{"compound": "an O vacancy near the interface of SiO2 on the polar faces of 4H-SiC (model 3)", "system": "5.3 Å into the amorphous SiO2 from interface 1, the Si face, (0001), of 4H-SiC against SiO2, at a site bonded to 2 Si", "method": "HSE06", "remark": "one site in one model; not converged with the cell's size; this method missed its lab check", "effective correlation energy U (charge +1) [eV]": -2.15}